Simulation summary

compound	symmetry	case	theory	remark	surface energy [J/m²]
NiIrY$_{2}$(110)	Fm-3m, #225	t$_{film}$ = 7.1 Å	r²SCAN	-	1.37
ZnCu$_{2}$SiO$_{4}$(010)	C2/m, #12	t$_{film}$ = 5.6 Å	r²SCAN	-	0.52
Co$_{5}$Fe(10-10)	P-3m1, #164	t$_{film}$ = 10.2 Å	EAM (force field)	doubtful: the cells may differ in a second way, such as a distortion that only some of them made, so their differences needn't come from the stated change	2.20
ordered Zr$_{0.5}$Ti$_{0.5}$B$_{2}$(11-20)	P6/mmm, #191	t$_{film}$ = 4.6 Å	GAM	doubtful: it includes the strain energy of another functional's geometry	4.17
Ga$_{2}$Au$_{8}$Sc(001)	C2/m, #12	t$_{film}$ = 6.5 Å	GGA-PBEsol	-	0.92
Sn$_{2}$Al$_{3}$PtCa$_{3}$(10-10)	P-62m, #189	t$_{film}$ = 6.3 Å	vdW-DF3-opt1	doubtful: it includes the strain energy of another functional's geometry	1.05
Mn2IrAl	F-43m	(110) surface, 4.1 Å film	PBEsol+SOC	doubtful: it includes the strain energy of another functional's geometry	1.93
RhKF$_{6}$(11-20)	R-3, #148	t$_{film}$ = 11.2 Å	GGA-PBEsol	-	0.07
In$_{2}$Ir$_{2}$Sr(100)	I4/mmm, #139	t$_{film}$ = 6.7 Å	r2SCAN+SOC	doubtful: it includes the strain energy of another functional's geometry	1.10
MnGa12	Im-3	(001) surface, 7.5 Å film	HSE12s	doubtful: it includes the strain energy of another functional's geometry	0.44
Pt$_{6}$ScMg$_{8}$(11-20)	R-3, #148	t$_{film}$ = 7.7 Å	r²SCAN	-	1.39
AlZnLa(110)	C2/m, #12	t$_{film}$ = 15.8 Å	GGA-PBEsol	-	1.40
PtV$_{7}$(100)	I4/mmm, #139	t$_{film}$ = 10.5 Å	MEAM (force field)	-	2.71
KAgC2	P4/mmm	(110) surface, 14.9 Å film	r²SCAN	-	0.18
Ru$_{3}$Nb$_{2}$Y(110)	P4/mmm, #123	t$_{film}$ = 4.4 Å	GGA-PBEsol	-	1.94
ZnPdIrCa$_{2}$(100)	Imm2, #44	t$_{film}$ = 8.3 Å	GGA-PBEsol	-	1.19
Co$_{2}$Zr$_{3}$Mg(110)	P4/mmm, #123	t$_{film}$ = 8.6 Å	PET-OMat-S (machine-learned potential)	-	1.09
Sn$_{2}$Ni$_{3}$Sb$_{2}$(010)	Cm, #8	t$_{film}$ = 6.0 Å	GAM	doubtful: it includes the strain energy of another functional's geometry	0.76
V5Cr3	P4/mmm	(110) surface, 8.2 Å film	r²SCAN	-	2.94
SrRhGa	P4/nmm	(100) surface, 17.4 Å film	r2SCAN+SOC	doubtful: it includes the strain energy of another functional's geometry	1.02
Sc$_{2}$SbTe(11-20)	R-3m, #166	t$_{film}$ = 4.1 Å	LDA	doubtful: it includes the strain energy of another functional's geometry	0.96
FePd5	Cmmm	(010) surface, 22.9 Å film	HSE	doubtful: it includes the strain energy of another functional's geometry	1.42
BaCd2	Imma	(110) surface, 11.0 Å film	r²SCAN	-	0.62
NiCu2Sn4	C2/m	(010) surface, 4.1 Å film	r²SCAN	-	0.82